Formula & Symmetry & Case & Method & Remark & Work function [eV] \\
\hline
monoclinic Ta4CN(010) surface & C2/m, monoclinic & 7.7 Å slab & PBEsol & - & 3.74 \\
orthorhombic SrMgPd(100) surface & Pnma, orthorhombic & 15.0 Å slab & LDA & - & 3.83 \\
rhombohedral Sc4Au3In(11-20) surface & R-3m, rhombohedral & 12.0 Å slab & SOGGA & - & 3.77 \\
tetragonal EuRh2Ge2(100) surface & I4/mmm, tetragonal & 8.2 Å slab & HSE06 & - & 4.03 \\
YNi2CuGa4 & R-3m & (11-20) surface, 10.1 Å film & HSE06 & - & 4.26 \\
tetragonal Ta3Nb2Au(101) surface & P4/mmm, tetragonal & 12.6 Å slab & r2SCAN-L & - & 3.58 \\
Hf5Fe4Zn & P4/mmm & (101) surface, 12.2 Å film & vdW-DF3-opt1 & - & 4.22 \\
tetragonal NbAu2(001) surface & I4/mmm, tetragonal & 18.1 Å slab & r2SCAN+SOC & - & 4.46 \\
RhBiSe & P213 & (001) surface, 6.3 Å film & r2SCAN & - & 4.38 \\
FeCoPt2 & Cm & (010) surface, 4.0 Å film & r2SCAN & - & 4.64 \\
monoclinic Ba4SrAu(010) surface & P2_1/m, monoclinic & 12.5 Å slab & PBEsol & - & 2.38 \\
orthorhombic ZrCuGa(100) surface & Pnma, orthorhombic & 9.7 Å slab & r2SCAN+SOC & - & 4.68 \\
SrNbO3 & R-3c & (11-20) surface, 5.7 Å film & LDA & - & 2.56 \\
tetragonal YRh3P(100) surface & I4mm, tetragonal & 7.9 Å slab & SG4 & - & 4.03 \\
orthorhombic VSnS4 & Pmn2_1, orthorhombic & 2D slab, 2 monolayers & rVV10 & doubtful: the cells may differ in a second way, such as a distortion that only some of them made, so their differences needn't come from the stated change & 6.16 \\
rhombohedral NiAgF2(11-20) surface & R-3m, rhombohedral & 4.4 Å slab & PBEsol & - & 4.22 \\
gallium (Ga) & - & thin (010)-oriented layer, thickness ~12 Å, Al replacing the outermost Ga atoms & PBEsol+D4 & - & 4.38 \\
NbRh2Al3 & - & (110) film, about 8 Å thick (on the ordered crystal's own axes) & r2SCAN & - & 4.54 \\
Mn2Ge & - & (10-10) film, about 14 Å thick, with Ni for the outermost Mn & BLYP & - & 4.31 \\
tetragonal TiNi2Al5(100) surface & I4/mmm, tetragonal & 3.9 Å slab & r2SCAN & - & 4.44 \\
orthorhombic MgScZr2(110) surface & Pmm2, orthorhombic & 10.3 Å slab & LDA & - & 4.07 \\
tetragonal CaMgZn2Al(100) surface & I-4m2, tetragonal & 12.6 Å slab & LDA & - & 3.80 \\
tetragonal IrPd2Zn5(100) surface & I4/mmm, tetragonal & 7.8 Å slab & BLYP & - & 3.81 \\
TiNi3Zn2 & P4/mmm & (101) surface, 10.5 Å film & OFR2 & - & 4.31 \\
VMo2 & I4/mmm & (001) surface, 9.2 Å film & rev-vdW-DF2 & - & 4.33 \\
BaIr2PdGa4 & R-3m & (11-20) surface, 8.5 Å film & BEEF-vdW & - & 4.02 \\
Ni3Ge & - & thin (100)-oriented layer, thickness ~9 Å, Ru replacing the outermost Ni atoms & PBEsol & - & 4.93 \\
monoclinic Sc5SiS5(100) surface & C2/m, monoclinic & 5.5 Å slab & PBEsol & - & 3.92 \\
Sc2Pt4AlSi & Amm2 & (010) surface, 8.8 Å film & r2SCAN+SOC & - & 4.12 \\
orthorhombic YRh2Bi2(010) surface & Pmmn, orthorhombic & 9.5 Å slab & HSE06 & - & 3.60 \\
Fe2CoPdNi2 & - & thin (100)-oriented layer, about 11 Å thick, orientation given in the ordered crystal's axes, with manganese in place of the outermost nickel & HSE06 & - & 3.68 \\
tetragonal Rh8Ni(110) surface & I4/mmm, tetragonal & 5.6 Å slab & r2SCAN+rVV10 & - & 5.06 \\